DFT results

[r2SCAN] MnCoZn4 in P4/mmm, #123, -1% uniaxial strain along [100] (remark: doubtful): mean atomic volume = 13.4 A^3/atom